DFT results

Crystal & Space group & lab value & Functional & Lowest Γ-point phonon frequency excluding acoustic modes (imaginary reported as negative) [cm⁻¹] & Relative permittivity ε$_r$ (electronic contribution, averaged over directions) \\
\hline
tetragonal Ta$_2$O$_5$ & I4/mmm & Ta2O5 (phase not stated): electronic permittivity 4.84 (refractive index squared) & r2SCAN & -186.1 & 3.776 \\